First-principles data

1. RuHF4* dissociation to RuF4* + H* on the RuAl(110) surface exposing both Al and Ru: rev-vdW-DF2 breaking Ru-H bond distance at the TS 2.23 angstrom, ν_imag of the transition state (magnitude, slab frozen) 577 1/cm, Q_ads^TS (Bader, net) -1.73 e, zero-point vibrational energy correction to the forward reaction barrier -0.07 eV